First-principles data

Formula & Space group & Functional & Logarithmic mean energy of the phonons that couple [meV] & London penetration depth without defects [nm] & Coherence length without defects [nm] & Spread of the superconducting gap over the Fermi surface [%] & Product of λ and the phonons' mean square energy [meV²] \\
\hline
La$_2$Te & I4/mmm, #139 & DFT (PBEsol) & 9.7 & 72 & 160 & 125 & 73 \\